Calculated properties

non-crystalline SiO₂ with 4.1 surface OH groups per square nanometer, bis(2,4-dimethylpentadienyl)ruthenium adsorbed on a full inhibitor layer of acetic acid (bound by AcOH + OH* → C2H3O2* + H2O; 3.4 per nm²), 10 Pa gas pressure, 1.45 nm² cell by transition-state theory on r²SCAN+rVV10 (remark: not checked against measurements; one patch of a glass that a learned potential made; the slab has a lower form; with estimated vibrations) => log10 of the equilibrium fractional coverage by the intact molecule, ignoring reactions (250 °C) -8.4